Calculated properties

cubic BAs (space group F-43m), P migration by the interstitial mechanism, path: the lowest for long-range travel, charge -1 | r2SCAN meta-GGA (remark: not checked against measurements) | migration energy barrier: 1.58 eV | ΔVm (> 0 if the migration barrier rises under compression): 1.5 Å^3 | biaxial strain sensitivity of the activation energy for migration, (001) plane, tension positive, signed minimum over orientations: -32 meV/% | maximum ∂Em/∂ε_biax over orientations, (001) plane, tensile strain positive: -15 meV/% | lower limit over orientations of the slope of hopping barrier versus tensile strain, uniaxial loading along [110]: -151 meV/% | max. dE_m/dε over orientations (uniaxial stress ∥ [110], tensile ε > 0): 120 meV/%
divanadium nitride (V2N) (space group P-31m, #162), Co diffusion by exchange with a vacancy, substituting for V, as a complex with a vacant V site | optB86b-vdW on r²SCAN geometries (remark: not checked against measurements; a lower path may be missing; activation energies built on it missed their lab check) | activation energy for migration within the (001) plane: 2.65 eV | upper limit on the migration energy for diffusion in all three dimensions: 2.72 eV | peak energy of the highest impurity–vacancy exchange step, measured from the most strongly bound impurity–vacancy pair: 2.13 eV